Calculations on HfTiS4 [C2/m] with rev-vdW-DF2 yield a mean atomic volume of 20.4 A^3/atom.
With SOGGA, we obtain for MoNbSeTe3 [No. 156] a D(E) averaged from about 0.4 eV below to about 0.4 eV above EF of 0.524 states/eV per atom, a spin polarization near the Fermi level of -1.70 % and a largest on-site spin moment of 0.162 μB.